Simulation summary

O$_6$Po$_2$Th (space group #71) was studied in DFT-HSE06, where its calculated smallest valence-to-conduction band separation at the same k-point equals 3.61 eV.